First-principles data

## the aqueous reaction CH3C(O)OOH + SiF(OH)2(CH3) → CH3COOH + SiF(OH)2(OCH3), undissociated molecules at 1 mol/L in pure water, no explicit solvent
PBE0-D3(BJ)/SMD//B3LYP-D4 results
remark: checked against only a few measurements
Gibbs free energy change for the reaction at 25 °C: -315.7 kJ mol⁻¹

## the gas-phase ligand exchange Hf(N(CH3)2)4 + AlH(CH3)2 → HfH(N(CH3)2)3 + Al(N(CH3)2)(CH3)2
ωB97X-D3(BJ) results
distance between the newly bonded Hf and H atoms in the first product: 1.90 Å
Mayer bond order of the new Hf-H bond in the first product: 0.98
partial atomic charge (Hirshfeld) on Hf in product 1: 0.61 e
Al-N bond length in the second product (bond formed by the reaction): 1.78 Å
Mayer bond index for the Al-N bond formed in the second product: 1.14
Al Hirshfeld charge (product 2): 0.57 e